First-principles data

We ran HISS on N substituting for O together with added H near the amorphous SiO2/amorphous InGaZnO4 interface (structural model 2) (in the amorphous InGaZnO4, 3.5 Å away from interface 2) (remark: one site in one model; a metastable level in HSE06; the passivant doesn't stay bonded at the defect; includes a wider rearrangement of the stack; an unsure charge correction; its depth differs with its charge; the same calculation in HSE06 missed its lab check) and found that its +6/+5 trap level above the valence band edge of amorphous InGaZnO4 is 1.45 eV, its +5/+4 trap level above the valence band edge of amorphous InGaZnO4 is 1.42 eV and its +4/+3 trap level above the valence band edge of amorphous InGaZnO4 is 1.74 eV.
We ran TASK on interstitial oxygen near the interface between amorphous Al2O3 and the underlying amorphous InGaZnO4 (host a-InGaZnO4, depth from interface 1: 4.4 Å, bonded neighbors: 2 O at q = +2, 2 Ga and 1 Zn at q = -2) (remark: one site in one model; one charge is only metastable; the glass itself may hold the carrier; the defect moves or rebonds away from this site; its depth differs with its charge; the same calculation in HSE06 missed its lab check) and found that its +1/0 trap level above the valence band edge of amorphous InGaZnO4 is -0.23 eV.
We ran r2SCAN on Sn_Ga point defect close to the interface of amorphous HfO2 on amorphous InGaZnO4 (in the amorphous InGaZnO4, 1.2 Å away from interface 1) (remark: one site in one model; one charge is only metastable; the glass itself may hold the carrier; includes a wider rearrangement of the stack; the same calculation in HSE06 missed its lab check) and found that its 0/-1 trap level above the valence band edge of amorphous InGaZnO4 is 1.56 eV.